Computed values

At the LDA level, gallium- and scandium-doped Pca2_1 Hf$_{0.5}$Zr$_{0.5}$O$_{2}$ with the two dopants on 6.25% and 6.25% of the cation sites respectively and 3.12% of the O sites vacant for charge compensation (stress-free, single Hf$_{14}$Zr$_{14}$Ga$_{2}$Sc$_{2}$O$_{62}$ special quasirandom structure, collective polarization reversal through the Pbcm intermediate with oxygen crossing the cation planes) (remark: not checked against measurements; a more distorted form of the stress-free polar phase is lower; includes an atom's hop to another site) shows a ΔE$_{sw}$ (switching barrier) of 135.7 meV per formula unit, an energy of the switched state referenced to the as-built state, dopants staying on the same sites of 7.8 meV per formula unit and a spontaneous polarisation along c, taken as half the switched charge of 73.7 μC/cm².
At the r²SCAN level, an O atom (neighbours In at 2.10 Å (which has 4 O), In at 2.10 Å (5 O), Zn at 2.12 Å (4 O), In at 2.18 Å (5 O); 2.77 Å from the defect) at an O vacancy (charge +1; the missing O was bonded to 4 In; nearest metals In at 1.9 Å, In at 2.1 Å, In at 2.1 Å, In at 2.5 Å and Zn at 3.2 Å) in a-In–Ga–Zn–O with cation ratio In:Ga:Zn = 5:1:3 (remark: not checked against measurements; a learned potential made the glass; the structure isn't a minimum in HSE06; it may ionize in a larger cell; this form is never the stable one in HSE06) shows a ¹⁷O Fermi contact term of -62.1 MHz, a smallest-magnitude principal component of the oxygen-17 hyperfine interaction of -52.6 MHz, a ¹⁷O hyperfine principal value (intermediate in magnitude) of -53.2 MHz and a largest-magnitude principal value of the ¹⁷O hyperfine tensor of -80.7 MHz.
According to HSE06 on r²SCAN geometries, an O atom (bonded to 1 In and 2 Zn at 1.86 to 2.02 Å) in a-In–Ga–Zn–O with cation ratio In:Ga:Zn = 4:2:3 (undefected host, quenched structure no. 4) (remark: such values missed their lab check; a learned potential made the glass) has a ¹⁷O quadrupolar coupling constant C_Q of 5.21 MHz.
According to PBEsol, Ti-for-Ni substitution at the Σ5 (310)[001] symmetric tilt grain boundary in NiAl of CsCl type (one segregated atom for every 0.78 nm² of boundary) (remark: not checked against measurements) has a lowest segregation energy, referenced to a substitutional site in bulk NiAl (negative values favour segregation) of -1.54 eV.
According to r²SCAN + T-matrix and Boltzmann transport, a H interstitial in wurtzite aluminum nitride (defects of charge +1 at 1 × 10²⁰ cm⁻³, no scattering by free electrons or holes) (remark: this method missed its lab check on dopants that give free carriers; the defect's scattering is probably a little low; rough, as an atom is too loosely held to be harmonic) has an average phonon-defect scattering rate at 2 THz due to force-constant changes only of 5.7 ns⁻¹, an average phonon-defect scattering rate at 3 THz due to force-constant changes only of 74 ns⁻¹, an average phonon-defect scattering rate at 4 THz due to force-constant changes only of 380 ns⁻¹, an average phonon-defect scattering rate at 6 THz due to force-constant changes only of 98 ns⁻¹, an average phonon-defect scattering rate at 8 THz due to force-constant changes only of 100 ns⁻¹ and an average phonon-defect scattering rate at 12 THz due to force-constant changes only of 130 ns⁻¹.
According to ωB97M(2)//PBE0-D3(BJ), the gas-phase reaction WF3Cl3 → WF2Cl3 + F has an enthalpy of bond dissociation at 298 K of 394.7 kJ/mol.
At the r²SCAN level, a Ga atom (bonded to 5 O; to 4 O without the defect; 2.48 Å from the defect) at interstitial H (charge -1; as a hydroxyl; nearest metals Ga at 2.0 Å, Ga at 2.5 Å, Ga at 2.5 Å, Ga at 3.1 Å and Ga at 3.7 Å) in amorphous Ga2O3 (remark: such values missed their lab check; a learned potential made the glass; metals trap two of the electrons, and in HSE06 such forms are almost never as stable as charge +1) shows a ⁷¹Ga QCC (C_Q) of 20.5 MHz and an electric field gradient asymmetry parameter of 0.54.
According to optB88-vdW//rev-vdW-DF2, an adlayer of iPr-amd on Ni/Si-terminated NiSi(010) (axes b < a < c) (1.73 nm² cell, iPr-amd: N,N'-diisopropylacetamidinate) (remark: not checked against measurements) has a mean energy of formation per adspecies at a surface density of 0.6 nm⁻², relative to CH$_{4}$(g), NH$_{3}$(g) and H$_{2}$(g) of 4.27 eV, a mean energy of formation per adspecies at a surface density of 1.2 nm⁻², relative to CH$_{4}$(g), NH$_{3}$(g) and H$_{2}$(g) of 4.36 eV and a mean energy of formation per adspecies at a surface density of 1.7 nm⁻², relative to CH$_{4}$(g), NH$_{3}$(g) and H$_{2}$(g) of 4.65 eV.
At the r²SCAN level, a Ga atom (bonded to 4 O; 3.51 Å from the defect) at interstitial H (charge -1; as H on metal; nearest metals Zn at 1.7 Å, In at 2.1 Å, Zn at 2.9 Å, In at 2.9 Å and Ga at 3.3 Å) in InGaZnO$_{4}$ (amorphous, low density, 4.75 g/cm³) (remark: not checked against measurements; a learned potential made the glass; usually not the lowest form at this charge; without the cell's charged background, about 0.2 eV higher per unit of positive charge; with the core hole its sign may differ) shows an initial-state ΔBE(Ga 1s) vs. the Ga mean in the defect-free film of -0.69 eV and an initial-state chemical shift of the Ga 1s XPS binding energy from the same atom's defect-free value of -0.68 eV.
At the CCSD(T)//ωB97X-D3(BJ) level, the gas-phase ion-pair formation e⁻ + ZrCpMe2 → ZrCpMe⁺ + CH3⁻ + e⁻ (remark: not checked against measurements) shows a thermodynamic threshold energy at 0 K of 8.76 eV.
At the r²SCAN+rVV10 level, a supported cluster of 5 cobalt atoms on bare β-Si$_{3}$N$_{4}$(0001) (minimum-energy surface-parallel geometry) (remark: the surface is metastable, as it has a lower form) shows a closest Co···Co contact within the cluster of 2.34 Å, a shortest distance to a surface N atom of 1.90 Å, a net Bader charge of the cluster of 2.26 e, a m$_{s}$ of the cluster (Hirshfeld, net) of 6.4 μ_B and a cluster–support adhesion energy, E$_{adh}$ (gas-phase cluster fixed in the adsorbed geometry as reference, positive for binding) of 15.28 eV.
At the LAK on r²SCAN geometries level, 3C-SiC (F-43m) with Al on 0.926% of the Si sites (4.5×10²⁰ cm⁻³) (periodic array of neutral dopants, at the undoped r2SCAN lattice, no spin-orbit coupling) (remark: the same calculation in HSE06 missed its lab check) shows a calculated band gap change of the undoped host at the same hole concentration in a jellium background of 0.012 eV, a hole optical effective mass (undoped host, same hole concentration, jellium background) of 0.687 m_0 and a bare plasma energy of the undoped host with the same number of holes in jellium of 0.948 eV.